Calculated properties

Within r²SCAN+rVV10, the (31-1) surface of Pb2Ti3O8 in C2/m (ending in O over O and Ti, from the bulk band edges) is found to have an electron affinity χ of 3.84 eV.
the BaAs2 (0 0 1) surface in Pc (terminated by BaAs over As, from the bulk band edges) was studied in r²SCAN+rVV10, where its electron affinity χ equals 3.55 eV.
Within r2SCAN, the SrAlNbO5 (0 0 1) surface in C2/c (terminated by half a plane of SrAlO over O, from the bulk band edges) is found to have an electron affinity χ of 2.75 eV.
The (110) surface of In2V2O7 in Cm (ending in O over V, from the bulk band edges) was studied in HSE06, where its electron affinity χ equals 3.91 eV.